Calculations on Mo2SSe3 (P-1) with DFT-HSE06 (remark: doubtful: it includes the strain energy of another functional's geometry) yield a relative energy E$_{rel}$ (reference: Pm ordering) of -0.368 meV/atom.
With DFT-PBEsol, we obtain for TlInSn$_2$Bi$_2$ (Cm, no. 8) a relative energy E$_{rel}$ (reference: Pm ordering) of -1.026 meV/atom.